First-principles data

| formula | symmetry | case | theory | median heat-carrier MFP [nm] | thermal-conductivity-weighted median phonon group velocity [km/s] | κ-weighted median phonon relaxation time [ps] |
|---|---|---|---|---|---|---|
| AgScTe2 | P-3m1 | at 300 K | r²SCAN+rVV10 | 2.8 | 1.8 | 1.4 |
| GaSrAsO | P63mc, no. 186 | at 600 K | r2SCAN | 13 | 2.3 | 5.7 |
| gallium(III) selenite (Ga2(SeO3)3) | P63/m, no. 176 | at 300 K | r2SCAN | 64 | 2.8 | 22 |
| TiCr2O5 | Cmcm, no. 63 | at 600 K | r²SCAN+U | 45 | 4.2 | 8.4 |
| NaTbO2 | I41/amd | at 300 K | r2SCAN | 77 | 3.0 | 25 |
| BeZnSn2As4 | I-4 | at 300 K | r2SCAN | 220 | 2.2 | 79 |
| monoclinic scandium oxide fluoride | P21/c, no. 14 | at 600 K | r2SCAN | 3.6 | 3.6 | 1.1 |
| copper selenophosphate (Cu3PSe4) | I-42m, no. 121 | at 300 K | r2SCAN | 110 | 2.5 | 39 |
| Sc2SrS4 | Pnma, no. 62 | at 300 K | r2SCAN | 25 | 3.0 | 6.8 |
| NdCsS2 | P63/mmc, no. 194 | at 600 K | r²SCAN+rVV10 | 10 | 2.0 | 6.0 |
| VCa2N3 | C2/c, no. 15 | at 600 K | r2SCAN | 4.7 | 3.2 | 1.4 |
| defect antifluorite CoLi6O4 | - | at 600 K | r²SCAN+U | 8.1 | 4.2 | 1.8 |